Calculated properties

IrAgCu4 [Pm, No. 6] was studied in SevenNet-l3i5 (machine-learned potential) (remark: without LO-TO splitting), where its highest phonon wavenumber at q = 0 (without LO–TO splitting) equals 236 cm-1.